[r2SCAN] Na2Be2Si3O9 (space group Pnma): volumetric mass density = 2.57 g/cm3, decomposition energy (negative if stable) = 5 meV per atom, cohesive energy = 5.95 eV per atom
[r2SCAN] calcium cadmium silicide (CaCd2Si2) (space group I4/mmm): volumetric mass density = 4.95 g/cm3, decomposition energy (negative if stable) = 91 meV per atom, cohesive energy = 2.89 eV per atom, density of states at the Fermi energy = 0.34 per eV per atom
[r2SCAN] ThCoAl intermetallic (space group Pnma), spin-restricted: volumetric mass density = 9.31 g/cm3, cohesive energy = 5.11 eV per atom, density of states at the Fermi energy = 0.472 per eV per atom
[r2SCAN] yttrium nickel phosphide (YNi5P3) (space group Cmcm): volumetric mass density = 6.82 g/cm3, decomposition energy (negative if stable) = 23 meV per atom, cohesive energy = 5.00 eV per atom, density of states at the Fermi energy = 0.53 per eV per atom
[r2SCAN+rVV10] paraguanajuatite (bismuth(III) selenide): volumetric mass density = 7.48 g/cm3, decomposition energy (negative if stable) = -72 meV per atom, cohesive energy = 3.08 eV per atom; vs experiment: density = 7.51 g/cm³ (tetradymite), cohesive energy = 2.62 eV per atom (heats of formation)
[r2SCAN] Ni2Be2Cd (space group I4/mmm): volumetric mass density = 6.92 g/cm3, decomposition energy (negative if stable) = 467 meV per atom, cohesive energy = 3.50 eV per atom, density of states at the Fermi energy = 0.44 per eV per atom
[r2SCAN] magnesium molybdenum oxide (Mg3MoO6) (space group R3): volumetric mass density = 4.20 g/cm3, decomposition energy (negative if stable) = 44 meV per atom, cohesive energy = 5.42 eV per atom
[r2SCAN] LiCuPt2O6 (space group Cm): volumetric mass density = 6.33 g/cm3, decomposition energy (negative if stable) = 87 meV per atom, cohesive energy = 4.19 eV per atom
[r2SCAN] tetragonal gadolinium oxyhydroxide: volumetric mass density = 7.16 g/cm3, decomposition energy (negative if stable) = -31 meV per atom, cohesive energy = 5.80 eV per atom
[r2SCAN] NaCu2AuO4 (space group P42/mmc): volumetric mass density = 7.84 g/cm3, cohesive energy = 3.76 eV per atom
[r2SCAN] Ti9Be4B8Te3 (space group P-62m): volumetric mass density = 5.45 g/cm3, decomposition energy (negative if stable) = 117 meV per atom, cohesive energy = 5.45 eV per atom, density of states at the Fermi energy = 0.34 per eV per atom
[r2SCAN] LaAuSb2 (space group P4/nmm): volumetric mass density = 9.08 g/cm3, decomposition energy (negative if stable) = 38 meV per atom, cohesive energy = 3.98 eV per atom, density of states at the Fermi energy = 0.26 per eV per atom
[r2SCAN+rVV10] rubidium palladium iodide (Rb2PdI5) (space group C2/m): volumetric mass density = 4.60 g/cm3, decomposition energy (negative if stable) = 18 meV per atom, cohesive energy = 2.63 eV per atom
[PBE] sodium uranium oxide (Na4UO5) (space group I4/m): volumetric mass density = 4.96 g/cm3, decomposition energy (negative if stable) = -55 meV per atom, cohesive energy = 4.95 eV per atom
[r2SCAN] NaLiTiO3 (space group C2/m): volumetric mass density = 3.51 g/cm3, decomposition energy (negative if stable) = 5 meV per atom, cohesive energy = 5.40 eV per atom
[PBE+D3] barium cuprate (space group Cmcm): volumetric mass density = 5.99 g/cm3
[r2SCAN] potassium copper iron selenide (KCuFeSe2) (space group I-4m2): volumetric mass density = 4.71 g/cm3, decomposition energy (negative if stable) = 55 meV per atom, cohesive energy = 3.58 eV per atom
[PBE] La2NiTiO6 (space group P21/c): volumetric mass density = 6.45 g/cm3, decomposition energy (negative if stable) = 53 meV per atom, cohesive energy = 6.56 eV per atom
[r2SCAN] GdNi3IrB (space group Cmm2): volumetric mass density = 11.23 g/cm3, decomposition energy (negative if stable) = 32 meV per atom, cohesive energy = 5.70 eV per atom, density of states at the Fermi energy = 0.54 per eV per atom
[r2SCAN+D3] (PH3Cl2)(BrCl) (space group Cm): volumetric mass density = 2.38 g/cm3
[PBE] rubidium aluminum telluride (RbAlTe2) (space group I4/mcm): volumetric mass density = 4.26 g/cm3, decomposition energy (negative if stable) = -46 meV per atom, cohesive energy = 3.05 eV per atom
[r2SCAN+rVV10] AcPtBi intermetallic (space group R3m): volumetric mass density = 11.62 g/cm3, cohesive energy = 5.23 eV per atom, density of states at the Fermi energy = 0.019 per eV per atom
[r2SCAN] lithium thioantimonate (space group Pmn21): volumetric mass density = 2.56 g/cm3, decomposition energy (negative if stable) = -30 meV per atom, cohesive energy = 3.38 eV per atom
[r2SCAN+rVV10] CaAgBi (space group P63mc): volumetric mass density = 7.57 g/cm3, decomposition energy (negative if stable) = -25 meV per atom, cohesive energy = 3.29 eV per atom, density of states at the Fermi energy = 0.00 per eV per atom